First-principles data

Compound & Space group & Case & Theory & Remark & ΔE_sub [eV] \\
\hline
antifluorite Mg2Ge & Fm-3m & Mg-site Be (BeMg), 1 in 32 & mBEEF & - & 1.34 \\
tetragonal NiPtCa2N & P4/mmm & Pt-site Sn (SnPt), 1 in 6 & r2SCAN+SOC & - & 0.91 \\
trigonal NbTa2Hf3C6 & P3m1 & Ta-site vanadium (site 1 of 2), 1 in 6 & r2SCAN+SOC & - & 0.79 \\
MgHfN2 & I41/amd & Au substituting for Mg, 1 in 8 & PET-OMat-S (machine-learned potential) & - & 5.08 \\
TaCrN & P31m & O substituting for N (site 2 of 2), 1 in 9 & HSE06 & - & -0.26 \\
tetragonal AlIr5Mg2B2 & P4/mbm & Ir-site Co (CoIr) (4-fold site), 1 in 20 & PBEsol & - & 0.29 \\
cubic Cr2WTa & Fm-3m & Cr-site Fe (FeCr), 1 in 16 & PET-OMat-S (machine-learned potential) & - & -0.01 \\
trigonal Al2Ga2As3Sb & P3m1 & Al-site Be (BeAl) (site 2 of 2), 1 in 8 & rVV10 & doubtful: it includes the strain energy of another functional's geometry & 0.79 \\
monoclinic Pt3Si & - & Si-site In (InSi), 1 in 8 & r2SCAN & - & 1.10 \\
SrMnF5 & C2/c & S substituting for F (site 1 of 3), 1 in 20 & WC & not the ground state; doubtful: it includes the strain energy of another functional's geometry & 3.77 \\
tetragonal Ga2NiCo2IrMn2 & P-4m2 & Ni-site Pt (PtNi), 1 in 4 & MACE-MPA-0 (machine-learned potential) & - & -0.38 \\
orthorhombic SnPdLa & Pnma & La-site Zr (ZrLa), 1 in 8 & PET-MAD-S 1.6 (machine-learned potential) & - & 1.18 \\
monoclinic Cu5Pt7 & C2 & Pt-site Ni (NiPt) (site 3 of 5), 1 in 21 & HSE06 & doubtful: it includes the strain energy of another functional's geometry & 0.39 \\
rhombohedral AlCr2C & R3m & Cr-site Ti (TiCr) (site 2 of 2), 1 in 14 & HSE06 & - & -2.10 \\
Mn2Pd4SnSb & R-3m & Pb substituting for Sb, 1 in 4 & r2SCAN & - & 0.49 \\
rhombohedral MoTa2HfC3 & R3m & Ta-site Ti (TiTa) (site 1 of 2), 1 in 8 & HSE06 & - & -0.54 \\
cubic InPtZr & F-43m & Pt-site Ni (NiPt), 1 in 8 & r2SCAN & - & 1.43 \\
monoclinic Zn2Hg3Te5 & C2 & Hg-site Ga (GaHg) (site 2 of 2), 1 in 9 & r2SCAN & - & 0.40 \\
triclinic NbHf2TiTe8 & P1 & Te-site Br (BrTe) (site 8 of 8), 1 in 16 & LDA & doubtful: it includes the strain energy of another functional's geometry & -0.86 \\
triclinic MnLiPO5 & P-1 & P-site N (NP), 1 in 4 & HSE06 & - & 10.32 \\
orthorhombic PdTiSi & Pnma & Ti-site Bi (BiTi), 1 in 8 & PET-OMat-S (machine-learned potential) & - & 3.60 \\
orthorhombic Pb4S3Se & Pmmm & Se-site Cl (ClSe), 1 in 4 & optB88-vdW & doubtful: it includes the strain energy of another functional's geometry & -0.51 \\
Ba2ScPd4Sb3 & C222 & La substituting for Ba, 1 in 6 & r2SCAN & - & -0.55 \\
rhombohedral Ni4Fe & R-3m & Ni-site Co (CoNi) (next to 3 Fe and 9 Ni), 1 in 28 & r2SCAN & - & 0.03 \\
trigonal Zn3PtRhIrY3 & P3 & Rh-site Co (CoRh), 1 in 6 & HSE06 & - & 2.48 \\
orthorhombic AuYCaSeTe2 & Cmcm & Au-site Hg (HgAu), 1 in 6 & HSE06 & doubtful: it includes the strain energy of another functional's geometry & 1.28 \\
orthorhombic AlAuMoTi & Pmmm & Ti-site Hf (HfTi), 1 in 8 & LDA & doubtful: it includes the strain energy of another functional's geometry & 0.21 \\
L12 Cu3Au & - & Au-site Ag (AgAu), 1 in 8 & LDA & doubtful: it includes the strain energy of another functional's geometry & 0.48 \\
YSi2 & P6/mmm & Ag substituting for Y, 1 in 8 & PET-OMAD-S (machine-learned potential) & - & 3.55 \\
AlB2-type MgB2 & P6/mmm & Y substituting for Mg, 1 in 8 & LDA & doubtful: it includes the strain energy of another functional's geometry & -1.75 \\
Mn5Si3-type Y5Si3 & - & Y-site Lu (LuY) (15-fold site), 1 in 20 & PBEsol & - & 0.12 \\
trigonal Zn2Cu2Mg3P4 & P-3m1 & Zn-site Au (AuZn), 1 in 8 & PET-OMat-S (machine-learned potential) & - & 0.55 \\